Simulation summary

sodium metagallate (NaGaO2) [R-3m, rhombohedral]; r2SCAN+rVV10; ρ: 5.12 g/cm^3; energy relative to competing phases: -115 meV atom⁻¹; cohesive energy per atom: 4.57 eV atom⁻¹; vs experiment: NaGaO2 (β-NaFeO2 type, Pna21): density 3.91 g/cm³
GdCu6O8Cl [Fm-3m, cubic]; r2SCAN+U (remark: the magnetic order is undecided); maximum local magnetic moment: 6.84 μ_B; saturation magnetization: 0.18 T; magnitude of the spin polarisation P at the Fermi energy: 100 %; energy of the lowest non-ferromagnetic order relative to the ferromagnetic state: -2 meV per magnetic atom
Au2TiAl(211) surface [Fm-3m, cubic]; r2SCAN+rVV10; work function: 4.37 eV
Hf2MoO6 [P-1, triclinic]; hybrid DFT (HSE06); calculated E_gap: 1.81 eV
LaPd2Au4 [I4/mmm, tetragonal]; DFT (r2SCAN); bulk modulus B: 130 GPa
AgCuIn2Sn2S8 [Imm2], (121) surface; r2SCAN+rVV10; surface energy γ: 0.60 J m⁻²
Sc5Ir19P12 [P-62m, hexagonal]; DFT (r2SCAN); ρ: 13.31 g/cm^3; energy relative to competing phases: 40 meV atom⁻¹; cohesive energy per atom: 6.27 eV atom⁻¹; electronic density of states at the Fermi level N(EF): 0.38 per eV per atom
Nd2Ti2O5Se2 [I4/mmm, tetragonal]; r2SCAN+rVV10; shear modulus: 57 GPa; Young's modulus E: 147 GPa
Sc3Ni2Al4 [Cmcm]; DFT (r2SCAN); ρ: 4.12 g/cm^3; energy relative to competing phases: 3 meV atom⁻¹; cohesive energy per atom: 4.61 eV atom⁻¹; electronic density of states at the Fermi level N(EF): 0.51 per eV per atom
MnGa35N36(100) surface [Cm, monoclinic]; DFT (r2SCAN); surface energy γ: 1.78 J m⁻²
NiGeO2 [P2_1/c, monoclinic]; r2SCAN+U; volume per atom: 13.5 Å³/atom
Cs8Hg7TiH8F48 [Cm, monoclinic]; DFT (r2SCAN); ΔEf: -1.89 eV atom⁻¹
GeSiS4 [I222, orthorhombic]; r2SCAN+rVV10 (remark: no self-trapped carrier was found); self-trapping energy EST of a hole: 0.00 eV
Ba2PaP3 [C2/m], (10-1) surface; DFT (r2SCAN); surface energy γ: 0.50 J m⁻²
Ca3Au2Bi2 [Immm], neutral Bi vacancy, Bi-rich; r2SCAN+rVV10; formation enthalpy: 0.88 eV
NbVP(101) surface [Pnma, orthorhombic]; DFT (r2SCAN); work function: 4.01 eV
L10 PdZn [P4/mmm]; r2SCAN+rVV10; magnetic moment per atom: 0.00 μB/atom
chalcopyrite CdGeP2 [I-42d]; r2SCAN+rVV10; ρ: 4.62 g/cm^3; energy relative to competing phases: -24 meV atom⁻¹; cohesive energy per atom: 3.28 eV atom⁻¹; vs experiment: density 4.48 g/cm³ (chalcopyrite)
LaAg2Bi2 [Cmcm, orthorhombic]; hybrid DFT (HSE06); calculated E_gap: 0.00 eV
Cs2KZrOF5 [I4mm, tetragonal]; DD-r2SCANH with spin-orbit coupling; calculated E_gap: 9.25 eV
Pd4SiAs [Pnma], (001) surface; DFT (r2SCAN); hydrogen adsorption energy calculated with the r²SCAN functional: -0.20 eV; sulfur adsorption energy calculated with the r²SCAN functional: -0.97 eV; r2SCAN-calculated ΔΔE_ads(H − S): 0.77 eV
RbLuZnS3 [Cmcm, orthorhombic]; hybrid DFT (HSE06); calculated direct band gap: 3.79 eV
La2N [R-3m, rhombohedral]; DFT-PBEsol; volume per atom: 25.3 Å³/atom
Sr7Nb6O20N [P-1, triclinic], no spin; DFT (r2SCAN); volume per atom: 13.3 Å³/atom